the reaction Ru(EtCp)(dmpd)* → Ru(dmpd)* + (EtCp)* on Ru(0001) precovered with 1.3 (EtCp) per nm², 1.59 nm² cell, dmpd: 2,4-dimethylpentadienyl by r2SCAN+rVV10//rev-vdW-DF2 (remark: the same calculation in rev-vdW-DF2 missed its lab check on clean surfaces' barriers; DFT didn't follow the whole path; the saddle is mainly another motion than the bond's breaking; the clean surface's value is doubtful) -> energy of the transition state less that on the clean surface, both relative to the gas 0.67 eV
loss of one H atom from adsorbed BH₃ to the Mo(110) surface, leaving BH₂* and H*, at a (CH₃)₃CN precoverage of 1.7 per nm², simulation cell of 1.75 nm² in the surface plane by rev-vdW-DF2 (remark: this method missed its lab check on clean surfaces' barriers; the clean surface's cell may differ in width) -> energy of the transition state less that on the clean surface, both relative to the gas -0.12 eV
H₂O* + Cl* → HCl* + OH* on Rh(111) (6.0 Cl/nm² precoverage), simulation cell of 1.01 nm² in the surface plane by RPBE//rev-vdW-DF2 (remark: the barrier may be too high, as the path starts above the reactants' lowest state; the clean surface's value is doubtful; the top lies below the separated reactants or products) -> energy of the transition state less that on the clean surface, both relative to the gas 0.38 eV